VSiO3 (010) surface (C2/c, #15), top layer VO2, then VSi2O2 by r²SCAN+U -> computed band gap at the surface 1.41 eV
Ti3Pt4Bi2Sb2 (001) surface (I-42m, #121), top layer a half layer of TiBi2, then 2 Pt by r2SCAN meta-GGA -> computed band gap at the surface 0.00 eV
beta-gallium oxide (100) surface, top layer O, then GaO by r2SCAN meta-GGA -> computed band gap at the surface 3.02 eV
molybdenum trifluoride (MoF3) (R-3c, #167), (01-12) facet, top layer a half layer of F, then F and Mo by r²SCAN+U -> computed band gap at the surface 4.06 eV
Al2V4O9 (001) surface (C2/c, #15), top layer V, then 3 O by r²SCAN+U -> computed band gap at the surface 0.89 eV
Zn3(HPO4)(SeO3)2·H2O (1-10) surface (P-1, #2), top layer O, then a half layer of O, a half layer of Se, H, a half layer of O, ZnSe, O and O by r2SCAN meta-GGA -> computed band gap at the surface 4.48 eV
Rb2CoF4 (114) surface (I4/mmm, #139), top layer RbF, then a half layer of F and Co by r²SCAN+U -> computed band gap at the surface 3.79 eV
potassium hexabromostannate (K2SnBr6) (P4/mnc, #128), (201) facet, top layer a half layer of Br, then a half layer of Br, a half layer of K2Br2, a half layer of Br, Sn, a half layer of Br and K2Br2 by r²SCAN+rVV10 -> computed band gap at the surface 1.69 eV
SrV2O5 (Pmmn), (021) surface, ending in O over O and V by r²SCAN+U -> computed band gap at the surface 0.66 eV
SrHo2S4 (Pnma), (100) surface, ending in Sr over S by r2SCAN meta-GGA (remark: 4f levels left out) -> computed band gap at the surface 2.19 eV
Sr3Cr2MoO9 (10-11) surface (P-3m1, #164), top layer a half layer of SrO, then CrO2, SrO and MoO2 by r²SCAN+U -> computed band gap at the surface 0.56 eV
cubic PbTiO3 (Pm-3m), (310) surface, ending in half a plane of O over PbTiO by r2SCAN meta-GGA -> computed band gap at the surface 1.92 eV
strontium titanate (SrTiO3) (P2_1/m, #11), (001) facet, top layer O, then Sr by r2SCAN meta-GGA -> computed band gap at the surface 4.49 eV
beryllium oxide (BeO) (P4_2/mnm, #136), (110) facet, top layer a half layer of Be2O2, then Be by r2SCAN meta-GGA -> computed band gap at the surface 6.25 eV
BeB12C2 (R-3m), (0001) surface, ending in 3 B over C by r2SCAN meta-GGA -> computed band gap at the surface 0.00 eV
SrY2RhO6 (P21/c), (11-1) surface, ending in O over Y2O and O by r2SCAN meta-GGA -> computed band gap at the surface 0.26 eV
Tl6TeO6 (01-12) surface (R-3, #148), top layer TlO, then Tl by r2SCAN meta-GGA -> computed band gap at the surface 2.13 eV
BaCu2O2 (100) surface (I4_1/amd, #141), top layer a half layer of Cu, then BaCuO2 by r2SCAN meta-GGA -> computed band gap at the surface 1.35 eV
C8H7NdO9 (001) surface (P-1, #2), top layer O (out of HO), then O, a half layer of C, H, H (out of HO) and HO by r²SCAN+rVV10 (remark: 4f levels left out) -> computed band gap at the surface 3.56 eV
Ba2ZnAsN (10-1) surface (P2_1/m, #11), top layer As, then Ba by r²SCAN+rVV10 -> computed band gap at the surface 0.72 eV
Rb2PtAs2 (Cmcm), (110) surface, ending in Rb over As and Rb by r²SCAN+rVV10 (remark: The ionisation energy lies outside the usual range, so it may be wrong) -> computed band gap at the surface 0.45 eV
Sr2RhSbO6 (10-1) surface (P2_1/c, #14), top layer 2 O, then O by r2SCAN meta-GGA -> computed band gap at the surface 0.38 eV
potassium niobate (KNbO3) (Amm2, #38), (100) facet, top layer a half layer of KO, then NbO2 by r2SCAN meta-GGA -> computed band gap at the surface 2.35 eV
orthorhombic TmVO3 (121) surface, top layer 2 O, then 2 O and O by r²SCAN+U (remark: 4f levels left out) -> computed band gap at the surface 1.28 eV
RbF·H2O (Pnma), (101) surface, ending in RbO2 over 2 H by r2SCAN meta-GGA -> computed band gap at the surface 5.98 eV
chalcopyrite InAlAs2 (I-42d), (101) surface, ending in half a plane of As over In by r²SCAN+rVV10 -> computed band gap at the surface 1.34 eV
cesium dinitramide (CsN3O4) (Pca2_1, #29), (110) facet, top layer NO, then O, a half layer of N4O2 and Cs by r2SCAN meta-GGA -> computed band gap at the surface 2.92 eV
melilite-type Ba2ZnGe2O7 (100) surface, top layer O, then Ba by r2SCAN meta-GGA -> computed band gap at the surface 3.22 eV
MgCdZn2O4 (102) surface (I-42m, #121), top layer O, then MgCdZn2O2 by r2SCAN meta-GGA -> computed band gap at the surface 1.33 eV
hexagonal potassium hexafluoromanganate(IV), (11-20) facet, top layer 2 F, then K2MnF2 by r²SCAN+U -> computed band gap at the surface 3.60 eV
CaFeO2Cl (C2/m), (20-1) surface, ending in OCl over Fe by r²SCAN+U -> computed band gap at the surface 2.56 eV
SbAsS3 (001) surface (Pnma, #62), top layer S, then AsS by r²SCAN+rVV10 -> computed band gap at the surface 1.49 eV